Simulation summary

formula & symmetry & theory & electron effective mass m* [m_0] \\
\hline
Ca2PtO4 & Imma & r2SCAN & 1.30 \\
C₁₀H₁₀ClNO₃ & P-1, no. 2 & r2SCAN+rVV10 & 6.80 \\
Y₃NaSiS₇ & P6₃, no. 173 & r2SCAN & 1.00 \\
Tl3NpBr7 & Cm & r2SCAN+rVV10 & 18.00 \\
RuCd₂Ag₃O₆ & C2/m, no. 12 & r2SCAN & 1.60 \\
TlCs₂Cl₅ & Pnma, no. 62 & r2SCAN+rVV10 & 0.93 \\
ThCu₂Ba₂Te₅ & C2/m, no. 12 & r2SCAN+rVV10 & 0.45 \\
C₆H₁₆N₂O₁₀Te₂V₂ & P-1, no. 2 & r2SCAN+rVV10 & 3.60 \\
AgCa₂BaF₈ & P-1, no. 2 & r2SCAN & 20.00 \\
Mo₃Bi₁₀O₂₄ & C2, no. 5 & r2SCAN & 3.90 \\
AgCuS (silver copper sulfide) & Cmcm, no. 63 & r2SCAN & 0.67 \\
C₃H₁₁N₁₁O₃ & P-1, no. 2 & r2SCAN+rVV10 & 19.00 \\
Zn₂KCsCl₆ & C2/c, no. 15 & r2SCAN+rVV10 & 0.50 \\
Na6OsO6 & R-3 & r2SCAN & 11.00 \\
C₆H₆AgClO₄ & Cmcm, no. 63 & r2SCAN+rVV10 & 0.90 \\
Mn₂Pr₃Sb₃O₁₄ & R-3m, no. 166 & r2SCAN+U & 0.42 \\